| formula | case | method | remark | E(heaped or upright) − E(flat-lying) [eV] |
|---|---|---|---|---|
| a 3-atom Au cluster on bare rutile TiO2(110) | unreacted with the surface | r²SCAN+rVV10 | this method missed its lab check; depends on the slab's thickness | -0.11 |
| Bi_n cluster (n = 3) on a 4H-SiC(0001) slab with all top Si atoms singly H-terminated | no chemical reaction with the support | rev-vdW-DF2 | the same calculation in r2SCAN+rVV10 missed its lab check | 0.10 |